At the CCSD(T)//PBE0-D3(BJ) level, the gas-phase reaction SbH2 → SbH + H shows a bond dissociation enthalpy, ΔH_298 of 257.2 kJ/mol.
At the rev-vdW-DF2//r2SCAN+rVV10 level, MoCl5 adsorbed on a full inhibitor layer of dichlorodimethylsilane (bound by SiMe2Cl2 + H* → SiC2H6Cl* + HCl; 2.8 per nm²) on amorphous SiO2 with 4.1 OH per nm² (1.45 nm² cell) (remark: not checked against measurements; one patch of a glass that a learned potential made; the slab has a lower form) shows a molecular adsorption energy, E(surface + molecule) − E(surface) − E(molecule) of -0.46 eV.
At the RPBE//r2SCAN+rVV10 level, the etch step *NiF + *F → NiF2(g) (the Ni is an adatom, and takes F from the terrace) on NiAl(110) with 1.1 F per nm² on its terrace (0.92 nm² cell) (remark: not checked against measurements) shows a reaction energy to the adsorbed products, before desorption of 0.12 eV and a reaction energy to the adsorbed product in its lowest form found of -0.07 eV.
According to HSE06 (partly with r2SCAN force constants) + T-matrix and Boltzmann transport, germanium incorporated on the carbon sublattice (GeC) in 3C-SiC in F-43m, #216 (charge +2, 2 unpaired electrons, no free-carrier scattering, 1e20 defects/cm³) (remark: the same calculation in r2SCAN missed its lab check on dopants that give free carriers; the defect's scattering is probably a little low; leaves out scattering by the defect's spin or reorientation; may not be converged in the phonon mesh; rough, as its electronic state depends on the k-points) has a κL (300 K, defect IFC perturbation only) of 253 W/(m·K).
At the rev-vdW-DF2 level, Mo-substitutional In in freestanding ML 2H-MoSe2 (remark: a lower bound, as the guest's own compounds aren't counted; not checked against measurements) shows a neutral defect formation energy under Mo-rich conditions, with μ_In referenced to solid In of 4.38 eV and a neutral defect formation energy under Se-rich conditions, with μ_In referenced to solid In of 2.53 eV.
According to LAK on r2SCAN geometries, the 40 In atoms in a-InGaZnO (In:Ga:Zn = 5:1:3) (defect-free, quenched sample 3) (remark: such values missed their lab check, which had only other elements; a learned potential made the glass) has a ¹¹⁵In C_Q magnitude averaged over all sites of 197 MHz, a ¹¹⁵In QCC C_Q (mean magnitude over the 21 atoms with an oxygen coordination number of 5) of 199 MHz and a ¹¹⁵In QCC C_Q (mean magnitude over the 18 atoms with an oxygen coordination number of 6) of 190 MHz.
According to PBEsol + a Boltzmann size-effect model, α-Ti ((0001) top surface, current along [11-20], single crystal with fully diffuse surfaces) (remark: not checked against measurements; the lattice has imaginary phonons at 295 K in one or more functionals) has an electrical resistivity at T = 295 K for a square cross-section interconnect line with 5 nm width of 71.8 micro-ohm cm, an electrical resistivity at T = 295 K for a square cross-section interconnect line with 10 nm width of 59.8 micro-ohm cm and an electrical resistivity at T = 295 K for a square cross-section interconnect line with 20 nm width of 54.1 micro-ohm cm.
According to PBEsol (partly with r2SCAN force constants) + T-matrix and Boltzmann transport, gold incorporated on the indium sublattice (AuIn) in rhombohedral ZnInGaO4 in R3m, #160 (ordered model, charge +2, no free-carrier scattering, 1e20 defects/cm³, averaged over directions) (remark: the same calculation in r2SCAN missed its lab check on dopants that give free carriers; the defect's scattering is probably a little low; the change in the bonds probably reaches beyond the atoms calculated; the real, disordered material conducts heat much less well) has a κL at 200 K of 31.5 W/(m·K), a κL at 400 K of 14.2 W/(m·K) and a κL at 600 K of 9.20 W/(m·K).
According to HSE06-D3//r2SCAN+rVV10, atomic N adsorbed on Ge(100)-(2×1), with one H on each dimer atom (coverage 0.78 per nm²) (remark: not checked against measurements; at best metastable, as a reacted form is lower in r2SCAN+rVV10; a bond of the surface opens) has an adsorption energy (negative if bound) of -3.17 eV and an E_ads (vs. ½ N2) of 1.73 eV.
At the r2SCAN with semicore states level, an O atom (bonded to 2 In, 1 Ga and 1 Zn at 1.87 to 2.35 Å) in a-InGaZnO (In:Ga:Zn = 3:1:1) (defect-free, quenched sample 2) (remark: such values missed their lab check; a learned potential made the glass) shows a C_Q(¹⁷O) of 2.72 MHz.
According to LAK on r2SCAN geometries, an O atom (neighbours Zn at 1.96 Å (which has 4 O), In at 2.13 Å (5 O), Zn at 2.18 Å (5 O), In at 2.20 Å (5 O); 2.79 Å from the defect) at an O vacancy (charge +1; the missing O was bonded to 3 In and 2 Zn; nearest metals Zn at 1.8 Å, In at 2.2 Å, In at 2.4 Å, Zn at 2.5 Å and In at 2.7 Å) in amorphous In-Zn oxide (In:Zn = 1:2) (remark: a learned potential made the glass; it may ionize in a larger cell; this form is never the stable one in HSE06) has a s-projected atomic spin population (PAW sphere) of 0.005 electrons and an α minus β p-electron population in the atom's PAW sphere of 0.036 electrons.
At the transition-state theory on optB88-vdW//r2SCAN+rVV10 level, the reaction MoO2Br2 → MoOBr2* + O* on bare Mo(110) (1.12 nm² cell, gas at 10 Pa) (remark: r2SCAN+rVV10 missed its lab check on sticking probabilities; a higher saddle may lie on the way; a structure isn't fully relaxed; an unconfirmed saddle; the adsorbed molecule has a nearly broken bond; with estimated vibrations) shows a lg(k/s⁻¹) for the reaction starting from the adsorbed state, 250 °C of 11.6.
At the a collision-limit estimate on ωB97M(2)//PBE0-D3(BJ) level, the gas-phase reaction MgClBr → MgCl + Br (remark: not checked against measurements) shows a log10 of the upper limit to the high-pressure-limit rate constant (s⁻¹) at 200 °C of -26.7, a log10 of the upper limit to the high-pressure-limit rate constant (s⁻¹) at 300 °C of -19.2 and a log10 of the upper limit to the high-pressure-limit rate constant (s⁻¹) at 400 °C of -14.0.
According to scalar-relativistic r2SCAN, an isolated pair of neutral Ni and Xe atoms (lowest electronic state found, the interaction energy over the bare nuclei's repulsion) (remark: not checked against measurements) has a screening function at an interatomic distance of 2.2 Å of 6.28e-05, a screening function at an interatomic distance of 2.4 Å of 1.7e-05, a screening function at an interatomic distance of 2.6 Å of 4.08e-07 and a screening function at an interatomic distance of 2.8 Å of -4.88e-06.
According to RPBE, silicon-vacancy-assisted migration of silicon-site germanium in CaF2-type CoSi2 (path: the lowest for long-range travel) (remark: a rival form or path lies close; not checked against measurements) has a migration volume ΔVm = ∂Em/∂P of 2.3 Å³, a lowest slope of migration energy vs. tensile biaxial strain in the (001) plane among hop orientations of -111 meV/%, a strain derivative of the migration barrier for biaxial strain in the (001) plane (tensile positive), maximum over orientations of 44 meV/%, a min. dE_m/dε over orientations (uniaxial stress ∥ [100], tensile ε > 0) of -44 meV/% and an upper limit over orientations of the slope of hopping barrier versus tensile strain, uniaxial loading along [100] of 51 meV/%.
At the harmonic transition-state theory on RPBE//rev-vdW-DF2 level, formation of cyclo[CHCHCHCHCHCHCHCH]* and H* from cyclo[CH2CHCHCHCHCHCHCH]* on the Cu(111) facet shows a log10(kf/s⁻¹) at 200 °C of 7.7, a log10(kf/s⁻¹) at 300 °C of 8.8, a log10(kf/s⁻¹) at 400 °C of 9.6 and a log10 of the reverse reaction rate per site in s⁻¹ at unit coverages and 300 °C of 7.5.
According to r2SCAN+rVV10, the ligand transfer F* + HCl → Cl* + HF, which hands Cl to a top Ga atom (originally bonded to 5 F) on GaF3(01-12) at its fivefold site (2.01 nm² cell) (remark: not checked against measurements; the ligand ends on another atom) has an overall reaction energy, separated reactants to separated products of -0.21 eV.
At the r2SCAN+rVV10 on rescaled r2SCAN geometries level, boron at an interstitial site (B_i) in cubic TiN in Fm-3m, #225 (under 1 bar each of B2H6 and H2, if no compound forms) (remark: not checked against measurements) shows a log10 of the boron solubility (atoms per host atom) at 100 °C of -65.6, a log10 of the boron solubility (atoms per host atom) at 400 °C of -33.9 and a log10 of the boron solubility (atoms per host atom) at 800 °C of -19.1.
According to scalar-relativistic LDA, the Sc–Ti pair (neutral atoms, isolated) (lowest electronic state found, relative to the separate atoms) (remark: not checked against measurements) has an energy relative to the separated atoms at R = 1.1 Å of 41.56 eV, an energy relative to the separated atoms at R = 1.2 Å of 24.92 eV, an energy relative to the separated atoms at R = 1.3 Å of 13.92 eV, an energy relative to the separated atoms at R = 1.4 Å of 6.826 eV, an energy relative to the separated atoms at R = 1.5 Å of 2.396 eV and an energy relative to the separated atoms at R = 1.6 Å of -0.231 eV.
At the GGA-PBEsol level, the NbOI2-type NbOBr2 monolayer (at +2% biaxial strain, relaxed from a polar start) (remark: the same calculation in r2SCAN+rVV10 missed its lab check) shows a polar displacement of the metals along the metal-oxygen chain axis of 0.169 Å.
At the LAK + Landauer transport level, interstitial O solute at the asymmetric θ-CuAl2 grain boundary with boundary planes (-5 -3 4) and (-3 2 1) and misorientation angle 31° (site ranked 2 of 88 from the most stable by a learned potential, 0.91 solute atoms per nm²) (remark: the same calculation in r2SCAN missed its lab check on pure metals' clean boundaries) shows an increase in resistance-area product over the clean boundary of 0.061 fΩ m², an AR of 1.10 fΩ m², a mean reflection coefficient for electrons arriving from the (-5 -3 4) grain of 51.2 %, a mean reflection coefficient for electrons arriving from the (-3 2 1) grain of 49.7 % and a ballistic Landauer conductance per unit area of 0.4604 ×10¹⁵ S/m².
At the r2SCAN-D4//ωB97X-D3(BJ) level, gas-phase dissociative attachment (e + NClBr2 → Cl + NBr2⁻, anion made up of weakly associated fragments) (remark: not checked against measurements) shows a thermodynamic threshold energy at 0 K of -0.89 eV.
At the ωB97X-D3(BJ) level, gaseous ReI2⁻ (quintet, anion of: rhenium diiodide) shows a mode 1 harmonic frequency (4 modes sorted low to high) of 48 1/cm, a mode 2 harmonic frequency (4 modes sorted low to high) of 48 1/cm, a mode 3 harmonic frequency (4 modes sorted low to high) of 159 1/cm and a mode 4 harmonic frequency (4 modes sorted low to high) of 218 1/cm.
According to ωB97M-V//ωB97X-D3(BJ), the product complex of the gas-phase silylation Pt(acac)2 + SiH4 → Pt(SiH3)(acac) + Hacac (singlet; Hacac: acetylacetone (enol), acac: acetylacetonate) (remark: not checked against measurements) has a relative enthalpy at 298 K (vs. separated reactants) of -6.9 kJ/mol.
According to rev-vdW-DF2, SiH2F2 adsorbed on Ru/Si-terminated CsCl-type RuSi(110) (remark: some starts fell apart, so it may be short-lived) has a nearest-neighbour Si_ads–Ru_surf distance of 2.39 Å, a nearest-neighbour H_ads–Ru_surf distance of 1.68 Å, a d(F–Si) in the adsorbate of 1.61 Å and a d(Si–H) in the adsorbate of 1.81 Å.
At the ωB97M-V//PBE0-D3(BJ) level, the gas-phase reaction MnCp(C2Me2)(CO)2 → MnCp(C2Me2)(CO) + CO (C2Me2: 2-butyne) (remark: this method missed its lab check; unsure, as CCSD(T) disagrees; a ground state's spin is unsure) shows a bond dissociation enthalpy, ΔH_298 of 105.2 kJ/mol, a ΔG (298 K, 1 bar) of 50 kJ/mol, a ΔG (500 K, 1 bar) of 13 kJ/mol and a ΔG (700 K, 1 bar) of -25 kJ/mol.
At the PBEsol ΔSCF on HSE06 geometries level, an O atom (bonded to 3 Si at 1.74 to 1.80 Å; 0.1 Å from the defect's centre; 3.0 Å into the amorphous Si4O5N2 from the interface) at an N vacancy (charge +1; 3.0 Å into the amorphous Si4O5N2 from the interface) in a stack of Si4O5N2/Si(001) (remark: atoms' shifts narrowly missed their lab check; one small model of the interface; atoms move off their sites) shows a ΔBE(O 1s) vs. the interior mean of defect-free amorphous Si4O5N2 of 2.04 eV, an initial-state term of the O 1s XPS chemical shift, measured from the mean peak position within the amorphous Si4O5N2 layer of the model without the defect of 2.57 eV and a core-hole screening part of the oxygen 1s XPS peak shift from the mean position inside the defect-free amorphous Si4O5N2 layer of -0.53 eV.
At the r²SCAN level, interstitial O in amorphous In-Zn oxide (In:Zn = 1:1) (charge 0, as a peroxide ion, with O bonded to Zn at 1.96 Å, In at 2.13 Å, and O bonded to Zn at 1.92 Å, In at 2.35 Å) (remark: a learned potential made the glass) shows a bond distance R_O–O of 1.488 Å, a maximum harmonic wavenumber ν̃_max of the defect atoms, host held fixed of 864 1/cm and a Bader charge averaged over those O atoms of -0.71 e.
At the PBE0-D3(BJ)//ωB97X-D3(BJ) level, e + TaCl4(OAc) → Cl + TaCl3(OAc)+ + 2e (dissociative ionization, gas phase) (remark: not checked against measurements) shows a thermodynamic threshold energy at 0 K of 10.52 eV.
According to B2GP-PLYP-D3(BJ)//ωB97X-D3(BJ), e + Al(SiCl3)Cl2 → Cl + Al(SiCl3)Cl+ + 2e (dissociative ionization, gas phase) (remark: not checked against measurements) has a thermodynamic threshold energy at 0 K of 12.01 eV.
At the ωB97M-V//ωB97X-D3(BJ) level, gaseous FeH2(CO) (name: carbonyldihydridoiron) (remark: a ground state's spin is unsure; not a one-electron transition, so may not be a spectrum's first strong band) shows an anion relaxation energy (E_relaxed − E_neutral geometry) of -0.45 eV.
According to r2SCAN+rVV10, antipolar Pbca-Hf0.5Zr0.5O2 with 18.8% of the host cations replaced by samarium and 4.69% of the oxygen sites left vacant to compensate (stress-free, one quasi-random Hf13Zr13Sm6O61 cell) (remark: the antipolar phase is strongly distorted) has a cell volume per cation of 34.69 Å³.